Calculated properties

HSE06@PBE run on Na2SiO3 (Cmc21), +2.4% biaxial strain in the (010) plane, other dimensions held finished: calculated band gap = 5.44 eV
GFN1-xTB (tight binding) run on WSSe, atomically thin sheet, -1% biaxial strain in its plane finished: calculated band gap = 2.24 eV
r2SCAN+rVV10 run on NiPdGe2 (Pmn2_1), -1.5% biaxial strain in the (001) plane finished: calculated band gap = 0.00 eV
HSE06@PBE run on In5Al3N8 (P3m1) finished: calculated band gap = 1.53 eV
DFT (r2SCAN) run on PtPdSi2 (Pmn2_1), +1.5% uniaxial strain along [010] finished: calculated band gap = 0.00 eV
r2SCANh run on CdHg2Zn2Te5 (Imm2), +2.25% uniaxial strain along [100] finished: calculated band gap = 1.02 eV
DFT (PBE) run on CuCo2 (C2/m) finished: calculated band gap = 0.00 eV
DFT (PBEsol) run on MgZnSSe (P3m1), +2.4% biaxial strain in the (0001) plane, other dimensions held finished: calculated band gap = 1.76 eV